Simulation summary

Compound; Symmetry; Case; Functional; Average nearest-neighbor distance [angstrom]; Mean bond length between the Pt site and its 12 nearest neighbours [angstrom]
Ni3Pt; Pm-3m; on the lattice of Ni3Fe; DFT (PBEsol); 2.466; 2.466